Relaxed structures from a DFT study of randomly placed Ar atoms on Cu sites in Cu (Fm-3m); 5.8 per 100 lattice sites

They can include metastable forms, forms that only their symmetry keeps from distorting, and reference structures, such as a clean host or a free molecule. Many lattices were held, and may come from another functional. Learned potentials proposed many of the starting structures, and made any amorphous part.

A periodic cell (12 Ar and 196 Cu atoms), relaxed in PBEsol with the lattice free:
208
Lattice="3.4215 -8.486 9.5391 2.8901 -7.6616 -12.1046 12.4232 5.9224 0.6488" pbc="T T T"
Cu 3.907 -7.586 -10.931
Cu 5.669 -5.731 -10.866
Cu 9.506 -5.59 -10.566
Cu 11.225 -3.746 -10.503
Cu 5.489 -7.501 -9.198
Cu 3.735 -5.718 -9.117
Cu 3.954 -9.356 -8.948
Cu 9.435 -3.954 -8.905
Cu 11.268 -5.434 -8.547
Cu 12.904 -3.532 -8.518
Cu 14.581 -1.734 -8.497
Cu 14.731 -5.258 -8.334
Ar 8.557 -7.134 -8.103
Ar 6.446 -5.057 -7.741
Ar 8.071 -2.442 -7.596
Cu 3.72 -7.396 -7.265
Cu 7.275 -10.972 -6.814
Cu 11.12 -3.527 -6.794
Cu 9.517 -5.257 -6.731
Cu 12.768 -1.625 -6.668
Cu 11.329 -7.054 -6.618
Cu 12.906 -5.21 -6.594
Cu 14.51 0.362 -6.575
Ar 6.125 -7.914 -6.481
Cu 14.555 -3.376 -6.549
Cu 14.675 -6.964 -6.426
Cu 16.381 -5.075 -6.387
Cu 1.762 -3.754 -5.527
Cu 3.682 -5.374 -5.409
Cu 5.353 -3.449 -5.368
Cu 3.764 -9.203 -5.29
Ar 8.656 -7.997 -5.334
Cu 7.022 -1.588 -5.265
Cu 10.738 -1.589 -5.263
Cu 7.433 -5.198 -5.167
Cu 5.557 -10.911 -5.055
Cu 9.156 -3.485 -5.112
Cu 12.532 0.288 -5.023
Cu 7.427 -12.533 -4.917
Cu 10.982 -5.234 -4.864
Cu 12.654 -3.316 -4.871
Cu 14.476 -1.409 -4.892
Cu 9.196 -10.803 -4.704
Cu 11.168 -8.861 -4.698
Cu 12.773 -6.961 -4.689
Cu 14.481 -5.056 -4.677
Cu 14.598 -8.685 -4.538
Cu 16.281 -6.808 -4.497
Cu 4.369 -7.191 -4.041
Cu 3.457 -3.557 -3.753
Cu 5.06 -1.636 -3.759
Cu 5.519 -5.176 -3.671
Cu 7.184 -3.423 -3.601
Cu 8.923 -1.573 -3.605
Cu 10.457 0.334 -3.58
Cu 12.214 2.194 -3.418
Cu 5.501 -9.138 -3.316
Cu 7.094 -7.076 -3.261
Cu 8.953 -5.258 -3.3
Cu 12.141 -1.421 -3.32
Cu 5.506 -12.606 -3.223
Cu 10.695 -3.365 -3.236
Cu 7.395 -14.277 -3.138
Cu 7.304 -10.77 -3.138
Cu 10.782 -6.99 -3.097
Cu 9.193 -12.466 -3
Cu 10.967 -10.592 -2.985
Cu 12.576 -5.043 -3.028
Cu 9.104 -9.042 -2.856
Cu 14.404 -6.757 -2.894
Cu 12.753 -8.684 -2.807
Cu 14.611 -10.428 -2.716
Cu 16.271 -8.574 -2.699
Cu 16.131 -4.954 -2.728
Ar 14.391 -2.075 -2.437
Cu 1.472 -3.553 -2.264
Cu 3.713 -5.362 -2.145
Cu 3.207 -1.741 -2.089
Cu 4.833 0.221 -2.065
Cu 5.108 -3.457 -1.867
Ar 6.886 -1.48 -1.77
Cu 8.737 0.368 -1.812
Cu 10.31 2.246 -1.772
Cu 5.279 -7.152 -1.695
Cu 7.006 -5.159 -1.666
Cu 11.916 0.478 -1.705
Cu 3.69 -9.106 -1.586
Cu 8.802 -3.392 -1.601
Cu 5.44 -10.791 -1.459
Cu 8.842 -6.97 -1.469
Cu 10.434 -1.496 -1.548
Cu 7.197 -12.515 -1.377
Cu 7.141 -8.849 -1.447
Cu 10.567 -5.099 -1.42
Cu 11.087 -12.552 -1.281
Cu 12.228 -3.268 -1.284
Cu 12.598 -10.577 -1.24
Cu 10.838 -8.621 -1.206
Cu 12.408 -6.708 -1.25
Cu 14.2 -4.822 -1.157
Cu 16.373 -10.344 -0.86
Cu 17.937 -8.413 -0.796
Cu 1.245 -1.807 -0.508
Ar 13.989 -0.077 -0.549
Cu 2.951 0.095 -0.445
Ar 14.934 -7.294 -0.29
Cu 3.143 -3.545 -0.325
Ar 9.49 -11.201 -0.078
Cu 4.787 -1.641 -0.11
Cu 6.687 0.361 -0.051
Cu 8.477 2.11 -0.112
Cu 3.488 -7.175 0.044
Cu 5.054 -5.223 -0.037
Cu 10.147 4.009 -0.033
Cu 6.787 -3.413 0.134
Cu 10.315 0.392 0.14
Cu 11.99 2.265 0.103
Cu 5.283 -8.786 0.241
Cu 6.92 -6.867 0.219
Cu 8.652 -1.474 0.218
Cu 8.627 -5.031 0.275
Cu 10.376 -3.254 0.334
Cu 5.489 -12.362 0.422
Cu 12.035 -1.45 0.39
Cu 7.025 -10.44 0.478
Cu 8.763 -8.491 0.491
Cu 10.445 -6.655 0.479
Cu 12.302 -4.941 0.53
Cu 14.053 -3.106 0.614
Ar 13.954 -9.82 0.753
Cu 12.198 -8.154 0.756
Cu 15.972 -4.753 0.87
Cu 16.447 -8.406 1.187
Cu 2.815 -1.715 1.344
Cu 4.638 0.255 1.386
Cu 3.1 -5.246 1.614
Cu 4.803 -3.424 1.618
Cu 6.598 -1.462 1.66
Cu 8.425 0.414 1.784
Cu 10.175 2.244 1.829
Cu 5.026 -6.847 1.918
Cu 11.853 4.078 1.854
Cu 6.717 -4.979 2.005
Cu 8.471 -3.153 2.02
Cu 10.308 -1.342 2.042
Cu 11.995 0.515 2.011
Cu 13.658 2.339 2.002
Cu 5.18 -10.472 2.108
Cu 6.856 -8.518 2.139
Cu 8.546 -6.64 2.184
Cu 10.324 -4.845 2.216
Cu 12.136 -3.085 2.222
Cu 7.074 -12.14 2.327
Cu 13.834 -1.208 2.267
Cu 8.635 -10.129 2.448
Cu 10.381 -8.269 2.419
Cu 14.03 -4.795 2.424
Cu 12.231 -6.507 2.46
Cu 15.724 -2.866 2.51
Cu 14.243 -8.143 2.735
Cu 16.001 -6.432 2.731
Cu 4.412 -1.605 3.069
Cu 2.862 -3.418 3.314
Cu 3.065 -6.903 3.517
Cu 4.78 -5.009 3.578
Cu 8.554 -1.161 3.61
Cu 4.958 -8.564 3.75
Cu 10.186 0.579 3.734
Cu 6.658 -6.667 3.839
Cu 8.406 -4.83 3.899
Cu 10.188 -3.022 3.908
Cu 11.946 -1.193 3.932
Cu 13.616 0.678 3.939
Cu 6.793 -10.294 3.977
Cu 8.54 -8.332 4.064
Cu 12.208 -8.296 4.148
Cu 10.293 -6.47 4.077
Cu 12.062 -4.683 4.106
Cu 13.805 -2.88 4.13
Cu 13.963 -6.367 4.289
Cu 15.698 -4.548 4.344
Ar 6.761 -2.253 4.743
Cu 2.808 -5.09 5.246
Cu 4.72 -6.72 5.447
Cu 4.926 -10.311 5.564
Cu 6.614 -8.427 5.642
Cu 6.441 -4.912 5.557
Cu 10.068 -1.188 5.639
Cu 8.37 -6.515 5.732
Cu 10.315 -8.176 5.799
Cu 10.112 -4.668 5.768
Cu 11.884 -2.864 5.802
Cu 13.586 -1.016 5.849
Cu 12.038 -6.411 5.898
Cu 13.762 -4.549 5.965
Cu 15.468 -2.683 6.025
Cu 2.83 -6.754 7.102
Cu 4.704 -8.461 7.259
Cu 6.41 -6.577 7.348
Cu 8.223 -4.702 7.393
Cu 10.019 -2.892 7.486
Cu 10.13 -6.469 7.562
Cu 11.861 -4.598 7.617
Cu 13.575 -2.737 7.675
Cu 15.442 -4.44 7.833
Cu 8.183 -6.54 9.155
Cu 10.008 -4.668 9.232
Cu 15.248 -2.597 9.538

A periodic cell (12 Ar and 196 Cu atoms), relaxed in PBEsol with the lattice free:
208
Lattice="3.2889 -7.7237 -11.9899 -10.9199 3.0887 -7.8254 7.2793 10.7171 -3.185" pbc="T T T"
Cu -1.309 5.943 -20.944
Ar -3.509 1.877 -20.708
Cu -1.072 2.497 -20.736
Cu 0.556 4.266 -20.561
Cu -6.531 -4.735 -19.124
Cu -1.495 4.241 -19.059
Cu -5.285 0.528 -18.991
Cu -4.874 -2.799 -18.944
Cu -3.182 -0.953 -18.89
Cu 0.22 6.077 -18.937
Cu -1.471 0.909 -18.802
Cu 0.319 2.635 -18.712
Cu 2.08 4.442 -18.591
Cu 3.893 2.668 -18.282
Cu 5.684 4.519 -18.133
Cu -6.918 -2.913 -17.486
Cu -3.462 4.266 -17.534
Cu -1.884 6.104 -17.485
Cu -5.257 2.588 -17.446
Cu -5.17 -1.043 -17.268
Cu -3.454 0.91 -17.255
Ar -0.302 8.254 -17.3
Cu -4.995 -4.574 -17.191
Cu -3.234 -2.719 -17.037
Cu -0.02 4.502 -17.046
Cu -1.625 -0.823 -16.948
Cu 0 1.075 -16.858
Cu 1.808 6.29 -16.915
Cu 1.798 2.836 -16.753
Cu 0.222 -2.606 -16.64
Cu 1.746 -0.687 -16.593
Cu 3.603 4.597 -16.617
Cu 3.484 1.1 -16.408
Cu 5.324 2.938 -16.298
Cu -7.327 -0.854 -16.153
Cu 7.067 4.595 -15.882
Cu -3.662 6.456 -15.799
Cu -5.519 0.924 -15.739
Cu -5.241 -2.727 -15.56
Cu -3.666 2.774 -15.59
Cu -2.004 4.613 -15.488
Cu -2.022 8.269 -15.487
Cu -3.587 -0.807 -15.394
Cu 8.797 3.035 -15.45
Cu -1.91 1.066 -15.289
Cu -0.255 6.358 -15.308
Cu -3.421 -4.443 -15.231
Cu -0.252 2.907 -15.187
Cu 1.577 8.228 -15.158
Cu -1.709 -2.593 -15.071
Cu 1.544 4.66 -15.067
Cu -0.145 -0.675 -14.951
Ar 5.37 -0.875 -14.878
Cu 1.489 1.223 -14.891
Cu 3.295 6.473 -14.925
Cu 3.376 2.94 -14.769
Ar 1.372 -4.889 -14.611
Cu 3.014 -0.568 -14.551
Cu 5.071 4.765 -14.599
Cu 1.513 -2.39 -14.393
Cu -7.485 0.778 -14.246
Ar 6.833 1.481 -14.161
Cu -5.715 2.839 -14.074
Cu -3.928 8.318 -13.968
Cu -5.516 -0.706 -13.861
Cu -3.935 4.673 -13.898
Cu -3.878 1.133 -13.752
Cu -2.08 10.035 -13.776
Cu -2.19 6.488 -13.731
Cu -3.767 -2.539 -13.571
Cu -2.167 2.942 -13.592
Cu -0.359 8.266 -13.592
Cu -2.119 -0.633 -13.414
Cu -0.439 4.722 -13.446
Cu -1.918 -4.292 -13.253
Cu 3.785 -2.887 -13.301
Cu -0.39 1.214 -13.266
Cu 1.347 6.494 -13.346
Cu 1.316 3.046 -13.174
Cu 3.078 8.335 -13.181
Cu 3.117 4.771 -13.086
Cu -0.384 -2.342 -12.991
Cu 2.993 1.365 -12.981
Cu 4.885 6.592 -12.988
Cu 1.36 -0.54 -12.832
Cu 4.947 3.094 -12.8
Cu 6.805 4.806 -12.809
Cu -5.856 4.693 -12.31
Cu -3.947 10.138 -12.273
Cu -5.826 1.195 -12.192
Cu -7.439 -0.595 -12.124
Cu -4.131 6.562 -12.144
Ar 4.811 -0.001 -12.03
Cu -4.134 2.98 -12.019
Cu -2.297 8.304 -12.003
Cu -2.246 11.878 -11.988
Cu 1.774 -2.887 -11.896
Cu -4.056 -0.619 -11.865
Cu -2.377 4.783 -11.869
Cu -0.513 10.126 -11.821
Cu -2.37 1.249 -11.725
Cu 7.55 2.671 -11.715
Cu 9.047 4.75 -11.748
Cu -0.586 6.556 -11.726
Cu -2.29 -2.391 -11.555
Cu -0.613 3.041 -11.566
Cu 1.178 8.343 -11.594
Cu 1.168 4.819 -11.462
Cu -0.612 -0.45 -11.408
Cu 2.944 6.588 -11.38
Cu -0.352 -4.131 -11.311
Cu 4.704 8.418 -11.281
Cu 1.216 1.328 -11.248
Cu 3.009 3.078 -11.241
Cu 4.791 4.845 -11.163
Cu 6.481 6.696 -11.17
Cu 3.774 -4.097 -11.1
Cu 1.663 -5.624 -11.003
Ar -8.816 2.293 -10.973
Cu -7.645 4.953 -10.551
Cu -4.209 11.873 -10.575
Cu -6.035 6.625 -10.51
Cu 1.521 -0.994 -10.388
Cu 5.43 2.47 -10.441
Cu -5.985 3.062 -10.354
Cu -4.181 8.366 -10.412
Cu -5.947 -0.571 -10.254
Cu 7.101 4.459 -10.263
Cu -4.308 4.876 -10.269
Cu -2.452 10.134 -10.271
Cu -4.297 1.256 -10.167
Cu -2.525 6.618 -10.14
Cu -0.708 11.995 -10.07
Cu -2.567 3.1 -10.001
Cu -0.719 8.407 -9.986
Cu -2.509 -0.531 -9.888
Cu -0.786 4.87 -9.857
Cu 3.602 -2.06 -9.796
Cu 1.033 10.217 -9.809
Cu -0.56 -2.276 -9.73
Cu -0.794 1.343 -9.719
Cu 1.003 6.634 -9.743
Cu 1.491 -3.689 -9.61
Cu 1.005 3.12 -9.599
Cu 2.736 8.415 -9.621
Cu 2.787 4.845 -9.543
Cu 4.55 6.625 -9.489
Cu 3.294 2.264 -8.982
Cu 5.075 4.155 -8.766
Cu -8.185 6.616 -8.773
Cu 1.365 0.734 -8.744
Cu -7.786 3.102 -8.586
Cu -6.217 4.955 -8.571
Cu 6.808 6.069 -8.595
Cu -6.137 1.265 -8.53
Cu -4.546 6.771 -8.537
Cu -4.453 3.134 -8.376
Cu -2.716 8.488 -8.41
Cu -4.41 -0.539 -8.285
Cu 3.625 -0.206 -8.261
Cu -2.753 4.96 -8.29
Cu -0.914 10.275 -8.269
Cu -2.748 1.311 -8.223
Cu 5.555 1.51 -8.159
Cu -0.966 6.772 -8.173
Cu 1.545 -1.767 -8.115
Cu -0.753 -0.551 -8.077
Cu 0.84 12.096 -8.088
Cu -0.974 3.165 -8.014
Cu 0.874 8.497 -7.955
Cu 0.764 4.963 -7.879
Cu 2.55 6.602 -7.767
Cu 4.356 8.313 -7.798
Cu 2.651 10.268 -7.812
Cu 1.334 2.598 -7.179
Cu 3.18 4.141 -7.227
Cu 1.363 -3.967 -7.136
Cu 4.841 5.917 -7.1
Cu 6.576 7.71 -6.861
Cu 3.676 1.698 -6.653
Cu -6.289 3.148 -6.702
Cu -4.572 1.344 -6.555
Cu -4.611 4.993 -6.64
Cu -3.018 6.896 -6.583
Cu -1.118 1.206 -6.484
Cu -2.766 -0.542 -6.397
Cu -2.822 3.193 -6.379
Cu 5.358 3.435 -6.352
Cu -1.186 8.637 -6.443
Cu -1.281 5.221 -6.333
Cu -0.828 -2.255 -6.197
Cu 0.513 6.857 -6.113
Ar 1.768 -0.127 -5.851
Cu 4.295 10.721 -5.721
Cu -0.401 3.259 -5.566
Cu 1.567 4.662 -5.604
Ar 3.161 8.259 -5.195
Cu 6.259 9.303 -5.152
Cu 1.315 -2.963 -5.054
Cu -4.711 3.232 -4.765
Cu 3.362 3.245 -4.848
Cu -2.975 1.327 -4.72
Cu -1.434 -0.633 -4.325
Cu -0.112 5.156 -4.051
Ar 4.489 5.96 -4.079
Ar 0.376 1.463 -4.005
Cu 1.83 3.905 -3.178
Ar 0.385 1.573 -1.24

A periodic cell (12 Ar and 196 Cu atoms), relaxed in PBEsol with the lattice free:
208
Lattice="0.0739 6.4568 11.2106 -0.8802 -11.3546 8.5802 14.361 0.8584 -0.4739" pbc="T T T"
Cu 7.222 0.415 -0.217
Cu 7.406 -1.47 1.473
Cu 9.112 0.411 1.484
Cu 12.772 0.671 1.465
Cu 3.809 -1.685 1.601
Cu 5.476 0.191 1.613
Cu 1.9 -0.005 1.743
Cu 0.306 -1.909 1.884
Cu 11.057 -3.199 3.138
Cu 7.557 -3.333 3.204
Cu 9.271 -1.438 3.16
Cu 10.979 0.433 3.172
Cu 5.692 -1.662 3.313
Cu 12.975 -1.177 3.252
Cu 7.388 0.201 3.348
Cu 9.065 2.123 3.332
Cu 12.698 2.381 3.259
Cu 4.003 -3.555 3.418
Cu 2.184 -1.831 3.484
Cu 3.799 0.02 3.478
Cu 5.496 1.812 3.575
Cu 0.648 -3.746 3.662
Cu 0.247 -0.184 3.667
Cu 1.905 1.666 3.665
Cu 12.926 -3.254 4.707
Cu 11.228 -5.143 4.775
Cu 11.117 -1.416 4.821
Cu 7.765 -5.251 4.887
Cu 9.377 -3.342 4.879
Cu 12.811 0.517 4.941
Cu 7.554 -1.624 5.049
Cu 9.246 0.262 5.026
Cu 10.919 2.171 5.045
Cu 0.465 -5.838 5.134
Cu 4.284 -5.498 5.077
Cu 5.894 -3.497 5.063
Cu 4.045 -1.776 5.149
Cu 5.685 0.019 5.238
Cu 2.132 -0.15 5.34
Cu 7.365 1.884 5.253
Cu 0.199 1.554 5.426
Cu 3.819 1.668 5.429
Cu 5.47 3.535 5.485
Cu 1.915 3.334 5.573
Ar 0.94 -2.884 6.208
Cu 11.436 -7.016 6.545
Cu 13.022 -5.067 6.496
Cu 11.207 -3.343 6.478
Cu 9.604 -5.268 6.591
Cu 12.761 -1.413 6.589
Cu 4.362 -7.474 6.673
Cu 7.924 -7.161 6.707
Cu 6.226 -5.339 6.7
Cu 7.787 -3.438 6.748
Cu 9.467 -1.612 6.655
Cu 11.023 0.312 6.705
Cu 12.797 2.181 6.729
Cu 0.558 -7.727 6.832
Cu 5.889 -1.803 6.944
Cu 7.543 0.076 6.887
Cu 0.323 -0.321 7.048
Cu 9.189 1.91 6.964
Cu 10.876 3.768 6.983
Ar 3.41 -3.75 7.141
Cu 3.987 -0.224 7.107
Cu 2.134 1.457 7.214
Cu 5.678 1.68 7.175
Cu 7.337 3.549 7.182
Cu 0.204 3.202 7.335
Cu 3.785 3.334 7.335
Cu 9.921 -10.688 8.23
Cu 13.263 -7.044 8.235
Ar 1.78 -5.968 8.167
Cu 11.631 -8.909 8.295
Cu 12.867 0.347 8.287
Cu 8.062 -9.091 8.389
Cu 9.749 -7.179 8.407
Cu 11.379 -5.341 8.392
Cu 8.078 -5.181 8.416
Cu 12.553 -3.201 8.366
Cu 4.437 -9.266 8.516
Cu 9.762 -3.497 8.467
Cu 12.756 3.787 8.518
Cu 0.846 -9.471 8.631
Cu 11.164 -1.336 8.574
Cu 11.023 1.913 8.618
Ar 4.585 -5.858 8.698
Cu 6.334 -3.424 8.723
Cu 0.394 1.301 8.803
Cu 5.815 -0.133 8.861
Cu 7.557 1.727 8.902
Cu 9.204 3.582 8.874
Cu 10.88 5.414 8.894
Cu 4.314 -1.996 8.998
Cu 2.418 -0.307 8.956
Ar 1.048 -3.257 9.108
Cu 3.973 1.512 9.059
Cu 5.646 3.32 9.105
Cu 7.308 5.193 9.111
Ar 8.413 -1.109 9.184
Cu 2.048 3.094 9.195
Cu 0.147 4.741 9.324
Cu 3.731 4.965 9.256
Ar 6.974 -6.796 9.835
Cu 13.524 -8.789 10.016
Cu 9.917 -9.051 10.117
Cu 11.597 -7.161 10.129
Ar -0.281 -5.621 10.223
Cu 2.712 -9.519 10.337
Cu 6.272 -9.366 10.257
Cu 9.759 -5.468 10.299
Cu 11.241 -3.57 10.417
Cu 11.571 0.407 10.423
Cu 12.72 -1.726 10.464
Cu 0.915 -7.923 10.616
Cu 4.349 -7.778 10.585
Cu 7.905 -3.836 10.552
Ar 0.329 -0.877 10.562
Cu 9.669 2.028 10.634
Ar 13.77 2.747 10.634
Cu 4.389 -4.014 10.743
Cu 5.993 -2.148 10.771
Cu 4.184 -0.389 10.828
Cu 5.859 1.423 10.809
Cu 7.536 3.287 10.828
Cu 9.133 5.181 10.821
Cu 2.663 -5.984 10.889
Cu 2.709 -2.303 10.927
Cu 2.345 1.256 10.989
Cu 3.913 3.116 10.972
Cu 5.61 4.976 10.972
Cu 1.963 4.693 11.12
Cu 3.681 6.645 11.109
Cu 0.096 6.34 11.262
Ar 11.804 4.641 11.425
Ar 9.317 -0.527 11.659
Cu 9.894 -7.341 11.959
Cu 11.612 -5.482 12.027
Cu 13.303 -3.578 12.166
Cu 6.268 -7.649 12.251
Cu 8.032 -5.719 12.25
Cu 9.676 -3.884 12.284
Cu 2.714 -7.872 12.359
Cu 4.497 -5.941 12.389
Cu 6.17 -4.11 12.395
Cu 11.408 -2.075 12.419
Cu 13.051 -0.196 12.429
Cu 2.615 -4.224 12.525
Cu 7.731 -2.299 12.54
Cu 0.91 -6.155 12.578
Cu 5.986 -0.448 12.588
Cu 7.618 1.468 12.567
Cu 11.28 1.595 12.552
Cu 9.326 3.28 12.631
Cu 0.711 -2.669 12.722
Cu 4.353 -2.356 12.652
Cu 4.104 1.212 12.742
Cu 5.761 3.105 12.682
Cu 2.48 -0.692 12.779
Cu 2.239 2.863 12.9
Cu 13.168 3.381 13.09
Cu 0.672 0.898 13.189
Cu 11.799 -7.314 13.681
Cu 8.165 -7.585 13.844
Cu 13.485 -5.499 13.761
Cu 9.883 -5.746 13.932
Cu 11.572 -3.903 13.996
Cu 6.292 -5.947 14.086
Cu 13.301 -2.011 14.087
Cu 2.75 -6.138 14.238
Cu 7.985 -4.101 14.177
Cu 9.66 -2.258 14.204
Cu 11.331 -0.389 14.212
Cu 4.455 -4.282 14.285
Cu 7.798 -0.513 14.322
Cu 9.48 1.362 14.275
Cu 13.075 1.375 14.266
Cu 0.844 -4.504 14.367
Cu 2.579 -2.625 14.427
Cu 6.122 -2.386 14.355
Cu 5.966 1.224 14.428
Cu 4.295 -0.705 14.501
Cu 0.681 -1.055 14.578
Cu 2.482 0.984 14.733
Cu 11.755 -5.695 15.645
Cu 13.463 -3.887 15.737
Cu 8.132 -5.948 15.798
Cu 9.853 -4.097 15.871
Cu 11.541 -2.255 15.895
Cu 13.214 -0.396 15.944
Cu 4.585 -6.16 15.979
Cu 6.275 -4.288 16.024
Cu 9.651 -0.552 16.011
Cu 1.01 -6.366 16.068
Cu 2.701 -4.51 16.132
Cu 7.972 -2.418 16.051
Cu 4.401 -2.641 16.15
Cu 6.168 -0.703 16.214
Cu 0.823 -2.894 16.268
Cu 2.514 -0.932 16.322
Cu 11.732 -4.136 17.622
Cu 13.394 -2.282 17.641
Cu 8.146 -4.309 17.732
Cu 9.84 -2.413 17.75
Cu 4.545 -4.483 17.87
Cu 6.294 -2.598 17.926
Cu 0.956 -4.746 17.998
Cu 2.653 -2.801 18.027
